Relaxed structures from a DFT study of the etch step (*N)(*O)2SiF + HF(g) + NH3(g) → (*N)(*O)SiF2 + *OH + NH3(g) (HF breaking the Si-O back bond, with NH3 as the proton's relay) on amorphous Si2N2O with 1.7 NH2, 3.4 OH and 3.4 NH per nm²

They can include metastable forms, forms that only their symmetry keeps from distorting, and reference structures, such as a clean host or a free molecule. Many lattices were held, and may come from another functional. Learned potentials proposed many of the starting structures, and made any amorphous part.

A slab (2 F, 26 H, 38 N, 18 O and 35 Si atoms), relaxed in r2SCAN+rVV10 with the first 43 atoms held:
119
Lattice="10.922 0 0 0.0679 10.7905 0 0 0 25" pbc="T T F"
H 0.708 9.594 6
H 10.115 7.177 6.79
N 0.896 10.101 6.853
H 7.609 5.787 6.981
H 4.85 7.588 7.139
H 3.106 3.447 7.18
H 0.412 4.178 7.151
H 6.426 8.573 7.28
H 3.903 5.499 7.486
H 7.761 3.693 7.649
O 9.733 1.228 7.785
H 4.053 0.94 7.923
N 7.094 8.241 7.956
Si 10.594 10.637 7.956
N 2.712 3.195 8.079
Si 4.576 6.609 8.206
Si 7.427 6.565 8.23
Si 10.137 7.73 8.165
N 9.49 9.339 8.226
N 7.232 0.273 8.261
Si 1.631 9.395 8.302
H 3.095 9.39 8.338
N 7.762 3.069 8.437
Si 1.142 3.917 8.402
H 6.286 0.528 8.525
Si 8.35 1.501 8.583
N 0.922 7.84 8.628
Si 3.59 1.934 8.909
Si 7.85 9.495 8.861
N 6.018 6.035 9.082
N 8.939 6.819 9.06
N 0.775 10.541 9.269
N 3.588 7.161 9.469
O 0.424 2.97 9.571
N 1.164 5.246 9.554
Si 1.85 6.815 9.665
O 4.874 2.335 9.835
O 2.588 1.441 10.069
Si 8.107 3.356 10.133
N 8.503 1.684 10.305
N 9.365 4.446 10.44
Si 9.002 6.091 10.548
Si 0.161 4.258 10.594
Si 1.459 0.439 10.605
N 7.658 9.655 10.609
Si 6.166 5.469 10.734
N 6.687 3.829 10.955
Si 3.836 7.173 11.185
Si 7.768 0.534 11.251
Si 5.569 2.564 11.288
O 10.343 6.604 11.284
N 2.105 7.254 11.347
O 2.458 10.038 11.267
N 7.524 6.312 11.406
O 4.795 5.885 11.501
N 0.427 1.036 11.876
N 6.264 1.102 11.953
O 4.395 8.376 12.125
Si 1.819 8.782 12.063
N 0.148 9.106 12.075
O 4.601 3.355 12.308
N 0.433 4.009 12.316
Si 7.96 9.211 12.323
Si 10.434 7.638 12.543
N 8.803 10.728 12.531
Si 10.467 10.609 12.675
Si 0.831 2.402 12.86
N 8.841 7.923 12.972
Si 8.011 6.432 13.054
N 2.448 2.207 13.312
Si 5.925 0.174 13.439
N 6.632 9.335 13.407
Si 3.663 3.359 13.596
N 9.003 5.144 13.722
Si 10.759 5.064 13.686
N 0.376 6.729 13.692
N 2.328 8.671 13.713
Si 4.011 8.961 13.657
N 4.314 10.675 13.76
O 3.156 4.802 14.108
O 10.898 2.146 14.258
O 10.737 10.472 14.304
Si 3.236 1.111 14.414
N 6.953 6.476 14.384
O 6.603 1.04 14.662
Si 1.397 7.657 14.75
O 6.727 3.75 14.782
Si 6.489 8.151 14.78
N 4.343 2.418 14.889
N 4.794 8.175 14.932
Si 7.757 5.008 14.954
N 0.584 4.559 15.156
Si 0.311 0.886 15.256
Si 5.995 2.394 15.295
H 0.371 3.611 15.436
H 4.287 7.406 15.36
H 10.918 9.212 15.351
N 2.005 0.693 15.521
Si 2.229 4.991 15.472
N 2.325 6.658 15.779
O 0.48 8.502 15.828
O 7.329 8.657 16.036
H 2.219 0.061 16.285
H 7.767 9.805 16.447
H 3.354 3.385 16.486
H 9.457 4.697 16.469
N 8.463 4.918 16.521
H 9.576 0.554 16.743
O 10.486 0.946 16.664
O 2.789 4.137 16.729
H 2.312 6.938 16.752
H 8.373 8.056 16.788
F 6.193 2.369 16.869
H 10.101 7.859 16.922
F 8.262 10.605 16.951
H 8.017 4.27 17.161
H 9.043 6.61 17.384
N 9.209 7.627 17.39
H 9.193 8.013 18.328

A slab (2 F, 26 H, 38 N, 18 O and 35 Si atoms), relaxed in r2SCAN+rVV10 with the first 43 atoms held:
119
Lattice="10.922 0 0 0.0679 10.7905 0 0 0 25" pbc="T T F"
H 0.708 9.594 6
H 10.115 7.177 6.79
N 0.896 10.101 6.853
H 7.609 5.787 6.981
H 4.85 7.588 7.139
H 3.106 3.447 7.18
H 0.412 4.178 7.151
H 6.426 8.573 7.28
H 3.903 5.499 7.486
H 7.761 3.693 7.649
O 9.733 1.228 7.785
H 4.053 0.94 7.923
N 7.094 8.241 7.956
Si 10.594 10.637 7.956
N 2.712 3.195 8.079
Si 4.576 6.609 8.206
Si 7.427 6.565 8.23
Si 10.137 7.73 8.165
N 9.49 9.339 8.226
N 7.232 0.273 8.261
Si 1.631 9.395 8.302
H 3.095 9.39 8.338
N 7.762 3.069 8.437
Si 1.142 3.917 8.402
H 6.286 0.528 8.525
Si 8.35 1.501 8.583
N 0.922 7.84 8.628
Si 3.59 1.934 8.909
Si 7.85 9.495 8.861
N 6.018 6.035 9.082
N 8.939 6.819 9.06
N 0.775 10.541 9.269
N 3.588 7.161 9.469
O 0.424 2.97 9.571
N 1.164 5.246 9.554
Si 1.85 6.815 9.665
O 4.874 2.335 9.835
O 2.588 1.441 10.069
Si 8.107 3.356 10.133
N 8.503 1.684 10.305
N 9.365 4.446 10.44
Si 9.002 6.091 10.548
Si 0.161 4.258 10.594
Si 1.456 0.442 10.607
N 7.658 9.657 10.613
Si 6.163 5.467 10.73
N 6.687 3.829 10.954
Si 3.835 7.177 11.185
Si 7.771 0.536 11.257
Si 5.569 2.565 11.289
O 10.338 6.607 11.289
N 2.103 7.256 11.347
O 2.451 10.037 11.268
N 7.522 6.311 11.392
O 4.794 5.889 11.499
N 0.426 1.038 11.883
N 6.267 1.107 11.963
O 4.396 8.379 12.128
Si 1.807 8.782 12.062
N 0.137 9.107 12.084
O 4.604 3.364 12.305
N 0.427 4.014 12.32
Si 7.962 9.212 12.326
N 8.801 10.729 12.539
Si 10.425 7.638 12.552
Si 10.468 10.615 12.69
Si 0.829 2.408 12.867
Si 7.999 6.417 13.037
N 8.827 7.915 12.975
N 2.452 2.216 13.309
Si 5.926 0.18 13.449
N 6.635 9.337 13.419
Si 3.666 3.367 13.594
Si 10.75 5.066 13.696
N 8.993 5.154 13.738
N 0.373 6.732 13.695
N 2.319 8.677 13.71
Si 3.997 8.974 13.651
N 4.314 10.683 13.757
O 3.155 4.807 14.108
O 10.899 2.153 14.262
N 6.89 6.449 14.318
O 10.737 10.479 14.318
Si 3.238 1.122 14.411
O 6.605 1.031 14.684
Si 6.456 8.105 14.726
Si 1.396 7.659 14.75
N 4.353 2.426 14.882
O 6.767 3.741 14.866
N 4.776 8.188 14.933
Si 7.746 5.046 14.98
N 0.582 4.571 15.163
Si 0.309 0.9 15.27
Si 5.998 2.389 15.324
H 4.257 7.421 15.355
H 10.912 9.208 15.372
N 2.011 0.704 15.516
H 0.328 3.653 15.501
Si 2.227 4.993 15.472
N 2.335 6.663 15.774
O 0.493 8.504 15.838
O 7.35 8.455 16.021
H 2.228 0.084 16.289
H 7.635 9.359 16.303
H 3.338 3.385 16.502
N 8.41 5.14 16.55
H 9.426 5.124 16.561
O 10.504 0.985 16.68
O 2.785 4.147 16.736
H 2.326 6.943 16.746
H 9.659 0.463 16.873
F 6.152 2.312 16.901
H 8.053 4.496 17.245
H 10.298 8.004 17.167
F 8.611 10.324 17.21
H 8.747 7.43 17.397
H 9.083 9.108 17.642
N 9.461 8.064 17.771
H 9.683 7.831 18.732
